Calculated properties

TaBr5* dissociation to TaBr4* + Br* on the (10-12) face of Si-terminated TaSi2 carrying 6.5 CH3 per nm², 1.53 nm² surface supercell by harmonic transition-state theory on optB88-vdW//rev-vdW-DF2 (remark: the same calculation in rev-vdW-DF2 missed its lab check on clean surfaces' barriers; the surface itself rearranges; the saddle has no imaginary mode on a rigid slab; the layer rearranges into a higher form than its reference, and a lower one may exist; getting through the layer probably has a higher barrier; may be too fast, as any rise to the separated fragments isn't counted) => log10 of the forward rate constant in s⁻¹ at 200 °C 4.3, log10 of the forward rate constant in s⁻¹ at 300 °C 5.3, log10 of the forward rate constant in s⁻¹ at 400 °C 6.1
beta-gallium oxide (space group C2/m, #12), vacancy on the oxygen sublattice adjacent to a beryllium-on-gallium substitution, Ga site: 4-fold O coordination, mean distance 1.84 Å, O site: 3-fold Ga coordination, mean distance 1.91 Å, net moment 1 μB (q = 0) and 0 μB (q = -1), metastable geometry for q = -1 by DD-r²SCAN + one-dimensional multiphonon theory with HSE06 coupling (remark: one charge is never the lowest (negative U); from an extrapolated curve; such values missed their lab check badly, and real capture can be far faster) => direct multiphonon electron capture cross-section at 300 K, charge state 0 1.1e-13 cm²
amorphous In-Ga-Zn-O (In:Ga:Zn = 1:4:1), Ga atom (bonded to 4 O at 1.82 to 1.95 Å), pristine structure from quench run 7 by LAK on r²SCAN geometries (remark: such values missed their lab check; a learned potential made the glass) => quadrupole interaction constant C_Q of the ⁷¹Ga nucleus -17.0 MHz
O vacancy near the interface in HfO2/SiO2/Si(110), site bound to 2 Si in amorphous SiO2, 1.2 Å from interface 1, where SiO2 meets the upper (110) face of silicon by HSE (remark: one site in one model; the defect moves or rebonds away from this site; a charge may be bound only by the small cell; this method missed its lab check) => effective electron correlation energy, U_eff, of the defect in charge state -1 0.19 eV
4H-SiC (space group P63mc), Be on Si's site, 4H polytype, charge -1, spin 1/2, on the hexagonal site of Si, about Cs symmetry, nucleus: Si with 4 C at 1.86 to 1.90 Å, 1.86 Å from the atom with the most spin by DD-PBE0 on HSE06 geometries (remark: the isotropic part lacks core polarization) => isotropic HFCC of ²⁹Si 22.4 MHz, anisotropic part b of the silicon-29 hyperfine interaction (where A∥ = a + 2b) 0.46 MHz
C-type yttrium oxide, copper-on-yttrium substitution, on Y bonded to 6 O at 2.28 Å on average, magnetization 1 μB per cell at charge +1 and 2 μB per cell at charge 0, not the lowest-energy form at charge 0 by r²SCAN (remark: a lower electronic state was found; one vibration describes it poorly; from an extrapolated curve; such values missed their lab check) => Huang–Rhys factor on the q = +1 potential energy surface, starting from the q = 0 structure 37
titanium carbide (space group Fm-3m, #225), gallium-on-titanium substitution, Δμi ≤ 0 and vacancy E_f ≥ 0 as the only bounds on the rich limits, no limits from other compounds by r²SCAN (remark: not checked against measurements) => defect formation energy of dissolved Ga, Ti-rich chemical potentials, bulk Ga reference 4.38 eV, defect formation energy of dissolved Ga, C-rich chemical potentials, bulk Ga reference 3.58 eV
bare Ni(111), ordered monolayer of the alcohol C10H5F17O (R-OH → RO* + ½ H2, R = 1H,1H,2H,2H-perfluorodecyl), 2.4 molecules per nm², 1 per cell by optB88-vdW on rev-vdW-DF2 geometries (remark: not checked against measurements) => ΔE_rxn per molecule (vs uncoated surface + gas, negative if favourable) -1.76 eV
Ga3AlP4 (space group P-43m, #215), vanadium-on-aluminum substitution, alloy with an ordered atomic arrangement by DD-RSH-CAM (remark: less sure for a partly filled d or f shell; this method missed its lab check) => (0/-1) acceptor level above the valence band 1.70 eV, (0/-1) acceptor level below the conduction band 0.68 eV
CF2 adsorbed on hydroxylated MgO(111) having 13.1 bridging OH/nm², 1.09 intact molecules per nm² by r²SCAN+rVV10 (remark: at best metastable, as a reacted form is lower in r2SCAN+rVV10) => slab deformation energy 0.83 eV, energy cost of distorting the adsorbate from its free geometry to its adsorbed geometry 0.45 eV, adsorbate-surface interaction energy E_int at the adsorbed geometry -2.05 eV, change in nonlocal dispersion energy on adsorption -0.17 eV, ΔZPE of adsorption 0.06 eV, highest adsorbate harmonic frequency 1033 cm^-1
1T-hafnium disulfide, silver-on-hafnium substitution by r²SCAN+rVV10 (remark: this charge state isn't settled) => Q_Bader(Ag), q = -1 0.62 e
thermal ALD of TiSi on Si-terminated TiSi(210) (axes b < c < a) from Ti(CH3)2Cp2, then Si2Cl6, then H2, doses: 10 Pa for 2 s then 100 Pa for 10 s then 100 Pa for 10 s, with 5 s purges by a mean-field microkinetic model on rev-vdW-DF2 (worse than guessing on published processes) (remark: this model missed its lab check; growth from the precursor alone may be false; the model has no sink for the precursor's carbon, so any that stays limits growth; some by-products' volatility is assumed; no growth of TiSi, with solid C favoured; that may be false, as this functional puts deposition too far uphill) => net Si GPC at 200 °C 0.00 atoms/nm², net Ti GPC at 200 °C 0.00 atoms/nm²
(V_O + F) complex near the SiO2/Si0.75Ge0.25(001) interface with Si0.75Ge0.25 coherently strained to Si, located in Si0.75Ge0.25, interface 1 at a distance of 0.3 Å by r²SCAN (remark: one site in one model; not checked against measurements) => binding energy of F relative to an interstitial F 8.4 Å into the Si0.75Ge0.25, EF at the VBM of Si0.75Ge0.25 (positive = bound) 1.83 eV, binding energy (positive if bound) relative to interstitial F 8.4 Å into the Si0.75Ge0.25, Fermi level at mid-gap of Si0.75Ge0.25 1.83 eV, dissociation energy to interstitial F 8.4 Å inside the Si0.75Ge0.25, Fermi level at the bottom of the Si0.75Ge0.25 conduction band 1.70 eV
low-density amorphous InGaZnO4 (5.24 g/cm³), O atom (neighbours Ga at 1.82 Å (which has 4 O), Ga at 1.91 Å (4 O), Ga at 1.92 Å (4 O); 1.84 Å from the defect) at an O vacancy (charge +2; the missing O was bonded to 1 In and 2 Ga; nearest metals Ga at 1.9 Å, Ga at 2.2 Å, In at 2.7 Å, Ga at 3.2 Å and Zn at 3.5 Å), broadening = 1 eV, energy calibrated to expt. ZnO peak by r²SCAN with a full core hole (remark: such values missed their lab check; a learned potential made the glass) => E_onset (O K-edge, σ = 0.25 Mb) 532.38 eV, centre of gravity of the oxygen K-edge X-ray absorption spectrum over 528–548 eV 539.06 eV, location of the 1st of 4 maxima in the O K-edge absorption cross-section 533.6 eV, photon energy of O K-edge absorption peak 2 of 4 535.3 eV, energy of the 3rd of 4 peaks in the O K-edge XAS spectrum 538.8 eV, photon energy of the 4th of 4 absorption maxima at the oxygen K edge 541.9 eV
dried amorphous SiO2 substrate with exposed, strained silicon sites and 1.4 × 10¹⁴ free OH groups per cm², N atom (bonded to 2 C and Sn; one of 2 alike) of intact adsorbed Sn(NMe2)4, at a coverage of 0.69/nm² by r²SCAN+rVV10 (remark: one small patch, and a learned potential made the glass; the surface is metastable, as it has a lower form) => internuclear distance of the nitrogen-carbon bond 1.45 angstrom, internuclear distance of the nitrogen-tin bond 2.01 angstrom, Δz above the uppermost heavy atom of the adsorbate-free surface 2.6 angstrom
hydroxylated monoclinic ZrO2 (-111) surface with a bridging-OH density of 4.5 nm⁻², recoil ejection of Zr from the surface, kick along the outward normal to the Zr atom, which has 6 Zr-O bonds to the surface and lies 2.05 Å below the highest atom, 1.33 nm² cell at 0 K, one trajectory after a recoil of 23.0 eV, the departing fragment being the kicked atoms with any ligands that hung on them, less any that have broken away by r²SCAN molecular dynamics (remark: may be off, as the trajectory didn't conserve energy well) => perpendicular kinetic energy of the ejecting fragment, t = 7.85 fs 21.01 eV, perpendicular kinetic energy of the ejecting fragment, t = 16.21 fs 17.74 eV, perpendicular kinetic energy of the ejecting fragment, t = 23.68 fs 14.32 eV, perpendicular kinetic energy of the ejecting fragment, t = 34.18 fs 9.32 eV, perpendicular kinetic energy of the ejecting fragment, t = 47.68 fs 4.59 eV, perpendicular kinetic energy of the ejecting fragment, t = 64.18 fs 3.43 eV
O vacancy defect near the interface of an amorphous SiO2 film with a β-Ga2O3(-201) substrate, 3.1 Å into the amorphous SiO2 from interface 2, at a site bonded to 2 Si, Fermi level at the VBM of β-Ga2O3, against O2 molecules by HSE (remark: one site in one model; includes a wider rearrangement of the stack; its rebonding leaves an atom further out short of a bond; not converged with the cell's size; not checked against measurements) => defect formation energy in charge state +2 -0.91 eV
γ-InSe (R3m) with Cl on 6.25% of the Se sites (1.1×10²¹ cm⁻³), bulk layered crystal, periodic array of neutral dopants, site beside 3 In (in its layer's upper half, along z), at the undoped r2SCAN+rVV10 lattice, no spin-orbit coupling by LAK on r²SCAN+rVV10 geometries (remark: not checked against measurements; the sampled k-points may miss some valleys) => height of the Fermi level above the conduction band bottom in the undoped crystal with the same free-electron density and a uniform neutralising background 0.731 eV
reaction Al(hfac)(CH3)* → Al(CH3)* + hfac* on Al/Cu-terminated θ-CuAl2(101), hfac: hexafluoroacetylacetonate by rev-vdW-DF2 (remark: this method missed its lab check; the saddle has no imaginary mode on a rigid slab) => transition-state energy relative to the adsorbed reactant 1.36 eV
amorphous In-Ga-Zn oxide (In:Ga:Zn = 3:1:2), O atom (neighbours Ga at 1.86 Å (which has 4 O), Ga at 1.89 Å (4 O), Ga at 1.98 Å (3 O); 3.29 Å from the defect) at an O vacancy (charge 0; the missing O was bonded to 2 In, 1 Ga and 1 Zn; nearest metals In at 1.7 Å, Ga at 1.8 Å, In at 2.7 Å, Zn at 2.7 Å and Ga at 3.6 Å) by r²SCAN with half a core hole (remark: such values missed their lab check; a learned potential made the glass) => O K-edge onset energy relative to that of the same atom in the defect-free cell -0.71 eV, shift of the intensity-weighted mean energy of the O K-edge absorption vs. the same atom with the defect absent -0.31 eV
interstitial Mo in amorphous GeSe, q = +4, midgap Fermi level, mean over the most stable site in each supercell by r²SCAN (remark: not checked against measurements; a learned potential made the glass; charge or spin leaves the guest in some cells) => solution energy relative to bulk Mo 1.87 eV, solution energy relative to an isolated Mo atom -3.74 eV
post-reaction complex of the gas-phase protolysis WOF4 + HBr → WOBrF3 + HF, multiplicity = 1 by ωB97X-D3(BJ) => entropy minus the summed entropies of the isolated reactants, all at 1 bar and 298 K -119.8 J/(mol K), Hirshfeld fragment charge (first reactant) -0.09 e
OH-terminated α-Al2O3(0001) with a bridging OH density of 15.3 nm⁻², ordered monolayer of the aminosilane C16H34F3NSi (O-H* + R-SiMe2(NMe2) → O-SiMe2R* + HNMe2, R = 12,12,12-trifluorododecyl), Γ = 2.04 molecules nm⁻², 2/cell by rev-vdW-DF2 (remark: this kind of calculation missed its lab check; such tilts were far too large) => average tail tilt angle from the surface normal 64 degrees
amorphous indium zinc oxide with an atomic In:Zn ratio of 1:2, O atom (bonded to 1 In and 2 Zn; 2.59 Å from the defect) at interstitial H (charge -1; as H on metal; nearest metals In at 1.9 Å, Zn at 2.0 Å, In at 2.2 Å, In at 3.2 Å and In at 3.2 Å) by HSE06 on r²SCAN geometries (remark: such values missed their lab check; a learned potential made the glass; usually not the lowest form at this charge) => ¹⁷O quadrupolar coupling constant C_Q 3.62 MHz
reactant complex of the gas-phase reaction HfCpCl3 + B(OH)(OSiH3)2 → Hf(OB(OSiH3)2)Cl3 + CpH, singlet; second reactant: a molecular model of boron's hydroxyl; surface modeled: silica by ωB97X-D3(BJ) => Hirshfeld fragment charge (first reactant) -0.09 e
HfO2:Sc,V (9.38 and 9.38 cat%, respectively) in the monoclinic P21/c phase, zero external stress, random alloy modelled by one Hf26Sc3V3O64 SQS by r²SCAN+rVV10 => average low-frequency dielectric constant at constant strain 21.8, ε_min^S (static, smallest principal value) 16.4, intermediate principal clamped static permittivity ε^S 23.5, highest principal component of the static clamped-strain permittivity 25.4
rhodium silicide (space group Pnma, #62), carbon trapped by the rhodium vacancy, C with 4 Si and 1 Rh neighbors, host Si shifted off the regular lattice positions by r²SCAN (remark: rough, from a coarse k-mesh) => V_rel -1.1 Å^3
anatase TiO2 (space group I41/amd), Mn on Ti's site, charge -1, spin 2, about D2d symmetry by PBEsol on HSE06 geometries => total manganese spin population 3.46 electrons, total oxygen spin population 0.24 electrons, total titanium spin population 0.29 electrons
F on O's site in amorphous In-Zn oxide (In:Zn = 1:3), at an O site originally bonded to Zn at 1.96 Å, Zn at 1.96 Å, Zn at 2.00 Å, Zn at 2.05 Å by r²SCAN (remark: a learned potential made the glass; not checked against measurements; one site in one model) => Fermi level, counted upwards from the conduction band minimum, at which the ion takes two electrons and parts into a neutral O vacancy and a distant ion (charge +1) 1.19 eV
(2×2)-O_hcp/Ru(0001) at θ_O = 0.25, Cl atom (in Cl4W; bonded to W, and to Ru of the surface) of reacted WCl6 (split into Cl4W (on O and Ru) and 2 × Cl (on Ru)), at a coverage of 0.99/nm² by PBEsol ΔSCF on r²SCAN+rVV10 geometries (remark: not checked against measurements; other products may be lower) => ΔBE(Cl 2p3/2) vs. Cl bonded to W in WCl6(g) (adsorbate-free surface work function Φ added) -1.21 eV
gas-phase ligand exchange Cu(P(CH3)3)(acac) + BH3 → CuH(P(CH3)3) + BH2OC(CH3)(CHC(CH3)(O)), acac: acetylacetonate by r²SCAN-D4//ωB97X-D3(BJ) (remark: not checked against measurements) => enthalpy change of the reaction at 298 K -49.9 kJ/mol
amorphous In-Ga-Zn-O (In:Ga:Zn = 1:1:4), O atom (bonded to 1 Ga and 3 Zn; 3.27 Å from the defect) at interstitial H (charge -1; as H on metal; nearest metals Zn at 1.6 Å, Ga at 2.2 Å, Ga at 2.6 Å, Ga at 3.0 Å and Zn at 3.1 Å) by r²SCAN (remark: not checked against measurements; a learned potential made the glass; usually not the lowest form at this charge; includes a lasting rearrangement of the glass; without the cell's charged background, about 0.2 eV higher per unit of positive charge; with the core hole its sign may differ) => initial-state O 1s core-level binding energy shift relative to the O average in the defect-free film 0.08 eV, O 1s binding energy shift in the initial-state approximation, relative to the same atom without the defect 0.11 eV